Computed values

[HSE06+rVV10 on r²SCAN+rVV10 geometries] one Mn atom on a free-standing octahedral (1T) PtSe2 monolayer missing one Se atom from its upper face (remark: not checked against measurements; the top is a crossing of two electronic states; from below, a trap on the path costs more to leave; leaving the opening costs more): activation energy for passing through the sheet from above, starting from the landing site = 1.92 eV, E_b(bottom→top) through the sheet, referenced to the landing site = 0.81 eV
[r²SCAN+rVV10] single W adatom on suspended graphene with one C vacancy, biaxially stretched by 6% (remark: not checked against measurements; leaving the opening costs more): permeation barrier across the sheet, referenced to the landing site = 1.49 eV
[rev-vdW-DF2] one nickel atom on an unsupported 1H-NbS2 monolayer with a pair of sulfur vacancies stacked directly above one another in the two faces (remark: not checked against measurements): permeation barrier across the sheet, referenced to the landing site = 0.97 eV
[r²SCAN+rVV10] lone rhodium atom on a free-standing one-layer GaSe membrane with one missing Se atom in the top face (remark: not checked against measurements; from below, a trap on the path costs more to leave; leaving the opening costs more): activation energy for passing through the sheet from above, starting from the landing site = 2.41 eV, E_b(bottom→top) through the sheet, referenced to the landing site = 0.10 eV
[RPBE on r²SCAN+rVV10 geometries] Rh single atom on freestanding 1H-MoS2 (monolayer) with a 21.8° tilt grain boundary of 5-7 dislocation cores and S-S bonds (remark: not checked against measurements; a trap on the path costs more to leave; assumes that the spin changes freely; leaving the opening costs more): permeation barrier across the sheet, referenced to the landing site = 0.78 eV
[r²SCAN+rVV10] single Li atom on unsupported 1H-phase MoS2 monolayer with a pore left by removing one Mo and its full shell of six S (remark: not checked against measurements; the empty opening is metastable; leaving the opening costs more): permeation barrier across the sheet, referenced to the landing site = 0.06 eV
[RPBE on r²SCAN+rVV10 geometries] single Pb atom on freestanding pristine monolayer PtSe2 in the 1T phase (remark: not checked against measurements): permeation barrier across the sheet, referenced to the landing site = 2.15 eV, permeation barrier across the sheet, referenced to the lowest-energy site = 2.25 eV
[r²SCAN+rVV10] single Co atom on unsupported 1H-phase MoSe2 monolayer with a pore left by removing one Mo and its full shell of six Se (remark: not checked against measurements; the empty opening is metastable; the atom falls into the opening, which then holds it; a hop in from further out wasn't calculated; leaving the opening costs more): permeation barrier across the sheet, referenced to the landing site = 0.00 eV